Simulation summary

When the O–Ti complex (O_N–Ti_Al) in w-aluminium nitride (charge q = 0, electron spin 1, symmetry ≈ Cs) is calculated with HSE06, the net spin on all the Al atoms is 0.13 electrons, the net spin on all the N atoms is 0.16 electrons, the net spin on all the O atoms is 0.07 electrons and the net spin on all the Ti atoms is 1.63 electrons.

We ran DD-PBE0 on HSE06 geometries on a vanadium substitutional on Al in alpha-aluminium oxide [No. 167] (q = +1, S = 1/2, approximately C1 symmetry) and found that its net spin on all the Al atoms is 0.01 electrons, its net spin on all the O atoms is 0.03 electrons and its net spin on all the V atoms is 0.96 electrons.